Calculated properties

SOGGA predicts that SnGe₃Si (space group Imm2, no. 44) has an atomic volume of 24.0 Å³/atom.
HISS predicts that Mo2Si3C5 (space group R3m) (-1.5% uniaxial strain along [0001]) has an atomic volume of 11.0 Å³/atom.
rVV10 predicts that the tin platinum selenide SnPt₂Se₆ (space group R-3, no. 148) (remark: doubtful: it relaxed to a cell whose proportions differ from the given one's by over 8%) has an atomic volume of 23.5 Å³/atom.
GAM predicts that In₂Ga₃As₂Sb₃ (space group R3m, no. 160) has an atomic volume of 31.5 Å³/atom.
DFT (PBEsol) gives the strontium palladium oxide SrPdO₃ (space group Cmcm, no. 63) an atomic volume of 12.1 Å³/atom.
r2SCAN meta-GGA predicts that the Cs-Hg compound CsHg₂ (space group Imma, no. 74) has an atomic volume of 38.3 Å³/atom.
DFT (PBEsol) predicts that NaAgF6 (space group R-3) (+1% uniaxial strain along [1-100]) (remark: doubtful: two programs disagree under PBEsol) has an atomic volume of 14.7 Å³/atom.
DFT-LDA gives Cs2Al2P2S (space group C2/m) an atomic volume of 26.4 Å³/atom.
HSE06 hybrid DFT predicts that the zirconium gold carbide Zr₂AuC (space group R-3m, no. 166) has an atomic volume of 17.0 Å³/atom.
SevenNet-0 (machine-learned potential) predicts that the V-Mo compound VMo₇ (space group P4/mmm, no. 123) has an atomic volume of 15.6 Å³/atom.
r2SCAN meta-GGA gives Cd2HgZnSeS3 (space group Pmm2) an atomic volume of 24.8 Å³/atom.
PET-OMAD-S+D3(BJ) (machine-learned potential) gives AlSCl (space group P3m1, no. 156) (uniaxially strained by +1.5% along [1-100]) an atomic volume of 22.2 Å³/atom.